According to r2SCAN, Ba2CaLi4N6Si2 (space group C2/m, monoclinic) has a net magnetic moment μ of 0.0 Bohr magnetons per atom.

At the r²SCAN+rVV10 level, Sb4Se5Te (space group P2/m, monoclinic) shows a net magnetic moment μ of 0.0 Bohr magnetons per atom.

At the r²SCAN+rVV10 level, the potassium palladium iodide K6PdI4 (space group R-3c, rhombohedral) shows a net magnetic moment μ of 0.0 Bohr magnetons per atom.

At the r²SCAN+rVV10 level, O3Te (space group P2_1/m, monoclinic) shows a net magnetic moment μ of 0.0 Bohr magnetons per atom.

According to r2SCAN, chair graphane (CH) has a net magnetic moment μ of 0.0 Bohr magnetons per atom.

At the r2SCAN level, rhombohedral K2O3Sn2 shows a net magnetic moment μ of 0.0 Bohr magnetons per atom.

According to r2SCAN, AlGeLaO6Sr (space group P4/nmm, tetragonal) has a net magnetic moment μ of 0.0 Bohr magnetons per atom.

At the r2SCAN level, the praseodymium tin sulfide Pr2SnS5 (space group Pbam, orthorhombic) (remark: 4f moments left out) shows a net magnetic moment μ of 0.0 Bohr magnetons per atom.

According to r2SCAN, the barium cerium ruthenium oxide Ba2CeRuO6 (space group Fm-3m, cubic) has a net magnetic moment μ of 0.0 Bohr magnetons per atom.

At the r²SCAN+U+rVV10 level, CuH2O8S2 (space group P2_1/c, monoclinic) (remark: the magnetic order is undecided) shows a net magnetic moment μ of 0.1 Bohr magnetons per atom.

According to r2SCAN, the bismuth platinum selenide BiPtSe (space group P2_13, cubic) has a net magnetic moment μ of 0.0 Bohr magnetons per atom.

At the r2SCAN level, the lutetium tantalum carbide Lu4TaC4 (space group C2/m, monoclinic) (remark: the magnetic order is undecided) shows a net magnetic moment μ of 0.1 Bohr magnetons per atom.

According to r²SCAN+rVV10, the lithium mercury cadmium sulfide Li12HgCd5S12 (space group Cmm2, orthorhombic) has a net magnetic moment μ of 0.0 Bohr magnetons per atom.

At the r²SCAN+rVV10 level, HgCdAl4Te8 (space group C2) shows a net magnetic moment μ of 0.0 Bohr magnetons per atom.

At the r2SCAN level, the scandium zirconium carbide Sc3Zr6C8 (space group R3, rhombohedral) shows a net magnetic moment μ of 0.1 Bohr magnetons per atom.

According to r2SCAN, Na2TcO4F (space group I41/amd) has a net magnetic moment μ of 0.0 Bohr magnetons per atom.

At the r2SCAN level, Ru3Ga (space group C2) shows a net magnetic moment μ of 0.0 Bohr magnetons per atom.

At the r2SCAN level, Zr4AgC2 (space group P63/mmc) (remark: the magnetic order is undecided) shows a net magnetic moment μ of 0.1 Bohr magnetons per atom.

According to HSE06+D3, Cs2KTlW2S8 (space group Pmc21) has a net magnetic moment μ of 0.0 Bohr magnetons per atom.

According to r2SCAN, TaNb2Bi intermetallic (space group I4/mmm, tetragonal) has a net magnetic moment μ of 0.0 Bohr magnetons per atom.

At the HSE06 level, Hf2O24SbTi9 (space group P2, monoclinic) shows a net magnetic moment μ of 0.0 Bohr magnetons per atom.

According to HSE06+D3, As3SbSe6 (space group P2_1/m, monoclinic) has a net magnetic moment μ of 0.0 Bohr magnetons per atom.

According to r2SCAN, YZnWO5 (space group Pbam) has a net magnetic moment μ of 0.0 Bohr magnetons per atom.

According to r2SCAN, Li2Ni3Al2 (space group I4/mmm) has a net magnetic moment μ of 0.0 Bohr magnetons per atom.

At the r2SCAN level, Nb9O25P (space group I-4, tetragonal) shows a net magnetic moment μ of 0.0 Bohr magnetons per atom.

According to r2SCAN, the hafnium tantalum indium boride Hf3TaIn2B6 (space group P3m1, trigonal) has a net magnetic moment μ of 0.0 Bohr magnetons per atom.

At the r2SCAN level, the barium magnesium iridium fluoride Ba7MgIr8F48 (space group P1, triclinic) (remark: the magnetic order is undecided) shows a net magnetic moment μ of 0.1 Bohr magnetons per atom.

At the HSEsol level, Fe24S47Te (space group Pm, monoclinic) shows a net magnetic moment μ of 0.0 Bohr magnetons per atom.

According to r2SCAN, ZrCoNiAl intermetallic (space group F-43m, cubic) has a net magnetic moment μ of 0.5 Bohr magnetons per atom.

According to LDA, the magnesium ruthenium silicide MgRuSi (space group P4/nmm, tetragonal) has a net magnetic moment μ of 0.0 Bohr magnetons per atom.

According to r2SCAN, the titanium vanadium molybdenum nitride TiVMoN3 (space group P-6, hexagonal) (remark: the magnetic order is undecided) has a net magnetic moment μ of 0.0 Bohr magnetons per atom.

According to r2SCAN, K6TaNb5O18 (space group Pmm2) has a net magnetic moment μ of 0.0 Bohr magnetons per atom.